Simulation summary

monoclinic GaSb (gallium antimonide) (space group #10) was studied in PBEsol, where its near-Fermi-level density of states (DOS, window half-width ≈ 0.2 eV) equals 0.457 states/eV per atom and its mean Fermi speed equals 10.55 10⁵ m/s.